Computed values

Calculations on Rb₃TeF (Pm-3m) ((001) in-plane biaxial strain of +3%) with r2SCAN meta-GGA yield a strain energy E_s of 8.051 meV atom⁻¹ and a mean in-plane normal stress in the tension-positive convention of 1.193 GPa.
With r2SCAN meta-GGA, we obtain for stannite Cu₂CdSnSe₄ (-3.6% equibiaxial strain in (100), other strain components zero) a minimum optical phonon frequency ω_min at the Γ point (imaginary modes negative) of 30.41 cm^-1.
Calculations on Cd₃S₂Te (P6₃mc) with r2SCANh yield a calculated minimum direct band gap of 0.829 eV.
Calculations on TiRh7 (Fm-3m) with DFT-LDA yield a mean atomic volume of 13 Å³/atom.
With MACE-MPA-0 (machine-learned potential), we obtain for MgHfCu₄Zn₂ (P4/mmm) (remark: without LO-TO splitting) a highest-frequency Γ mode without LO–TO splitting of 255 cm^-1.
With DFT (PBEsol), we obtain for MgZn3O4 (R-3m) a mean atomic volume of 10 Å³/atom.
With DFT (PBEsol), we obtain for InGa₂AlSbP₃ (Pm) an E_form of -0.3 eV/atom.
Calculations on SbAsN₆ (R3) (uniaxial [11-20] strain of +0.5%) with r2SCAN meta-GGA yield a minimum optical phonon frequency ω_min at the Γ point (imaginary modes negative) of 130.6 cm^-1.
Calculations on MgPdTe (F-43m) with PET-OMat-S (machine-learned potential) yield a longitudinal wave speed c_L in a polycrystal of 3.732 km s⁻¹, a S-wave velocity of the polycrystalline material of 1.421 km s⁻¹ and a Θ_D (elastic) of 171.4 K.
Calculations on ScRh₂NiB (P4/mmm) (+3% equibiaxial strain in (110), other strain components zero) with TM yield a N(E) within ~0.2 eV of E_F of 0.075 states/eV per atom and a mean in-plane normal stress in the tension-positive convention of 12.06 GPa.
Calculations on Ir2PdGa3 (P4/mmm) (+4.5% shear strain between [100] and [001]) with SCAN yield a calculated energy gap of 0.0 eV.
Calculations on MgCd₃Te₂S₂ (Fmm2) with r2SCAN+rVV10+SOC yield a mean atomic volume of 29 Å³/atom.